Hf3B4 [Immm] (rich: B) was studied in DFT (PBEsol), where its surface energy of the easiest face's energetically favored termination at the upper limit of the B chemical potential equals 2.07 J/m2. β-tungsten monoboride [Cmcm] was studied in r2SCAN meta-GGA, where its surface energy of the easiest face's energetically favored termination at the upper limit of the B chemical potential equals 2.30 J/m2 and its work function of the most stable termination of the lowest-energy surface in the B-rich limit equals 4.78 eV. Rh3BSb [P-1] was studied in r2SCAN meta-GGA, where its surface energy of the easiest face's energetically favored termination at the upper limit of the B chemical potential equals 0.65 J/m2 and its Φ for the most stable face and termination at the B-rich extreme equals 4.57 eV.